{"formula": "InGaSSe2", "sg": "Cc", "xc": "GGA-PBEsol", "shear modulus (Hill average) [GPa]": 16.62, "Young's modulus (Hill average) [GPa]": 41.53, "highest zone-centre vibration of the computed cell [cm⁻¹]": 369.8, "energy of mixing from Ga2SSe2 and In2SSe2 in the Imm2 structure [meV/atom]": -2.158, "Poisson's ratio (Hill average)": 0.249, "longitudinal speed of sound in a polycrystal [km/s]": 3.192}
{"formula": "BaSr2ZnSi2O8", "sg": "No. 164", "xc": "rigid-ion Morse (force field)", "shear modulus (Hill average) [GPa]": 46.52, "Young's modulus (Hill average) [GPa]": 119.4, "elastic constant C11 [GPa]": 157.7, "elastic constant C12 [GPa]": 69.06, "elastic constant C13 [GPa]": 36.06, "elastic constant C33 [GPa]": 229.3}
{"formula": "TiMo2SiC4", "sg": "No. 156", "xc": "SevenNet-0 (machine-learned potential)", "remark": "doubtful: it relaxed to a cell whose proportions differ from the given one's by over 8%", "shear modulus (Hill average) [GPa]": 24.56, "Young's modulus (Hill average) [GPa]": 70.98, "elastic constant C11 [GPa]": 260.9, "elastic constant C12 [GPa]": 160.2, "elastic constant C13 [GPa]": 203.2, "elastic constant C33 [GPa]": 336.6}
{"formula": "GeSbSe3", "sg": "No. 148", "xc": "rVV10", "shear modulus (Hill average) [GPa]": 15.72, "Young's modulus (Hill average) [GPa]": 40.47, "elastic constant C11 [GPa]": 73.25, "elastic constant C12 [GPa]": 26.29, "elastic constant C13 [GPa]": 17.69, "elastic constant C33 [GPa]": 36.05}
{"formula": "NaRhF6", "sg": "R-3", "xc": "SevenNet-0 (machine-learned potential)", "remark": "doubtful: it relaxed to a cell whose proportions differ from the given one's by over 8%", "shear modulus (Hill average) [GPa]": 4.16, "Young's modulus (Hill average) [GPa]": 10.48, "elastic constant C11 [GPa]": 11.91, "elastic constant C12 [GPa]": 2.70, "elastic constant C13 [GPa]": 6.19, "elastic constant C33 [GPa]": 13.33}
{"formula": "FrRb2Ag3Sb2", "sg": "No. 166", "xc": "PET-MAD-S 1.6 (machine-learned potential)", "shear modulus (Hill average) [GPa]": 8.66, "Young's modulus (Hill average) [GPa]": 22.57, "elastic constant C11 [GPa]": 29.64, "elastic constant C12 [GPa]": 13.39, "elastic constant C13 [GPa]": 13.61, "elastic constant C33 [GPa]": 31.27}
{"formula": "PdCuZnAl", "sg": "P4mm", "xc": "PET-OMat-S (machine-learned potential)", "shear modulus (Hill average) [GPa]": 38.78, "Young's modulus (Hill average) [GPa]": 105.4, "elastic constant C11 [GPa]": 142.0, "elastic constant C12 [GPa]": 117.6, "elastic constant C13 [GPa]": 115.4, "elastic constant C33 [GPa]": 141.9}
{"formula": "RhAsS", "sg": "No. 198", "xc": "PET-OMAD-S (machine-learned potential)", "shear modulus (Hill average) [GPa]": 84.13, "Young's modulus (Hill average) [GPa]": 212.6, "elastic constant C11 [GPa]": 299.9, "elastic constant C12 [GPa]": 74.95, "elastic constant C44 [GPa]": 69.19, "Poisson's ratio (Hill average)": 0.264}